First-principles data

Formula; Functional; Energy from the start [eV]
Si: silicon with 2 Si added, structure e6d228; PBEsol; 0.52